DFT results

## TiN(111), with a full layer of O in the places of the next N, and H on one O in three, surface O atom (bonded to 3 Ti; 0.1 Å below the adsorbate-free surface's top heavy atom) beside reacted 1,3-dimethylimidazol-2-ylidene (turned into C5H9N2 (with H from the slab, with no bond to the surface)), coverage 1.08 per nm²
r²SCAN+rVV10 results
remark: an idealized termination; other products may be lower
r(O-Ti): 1.98 Å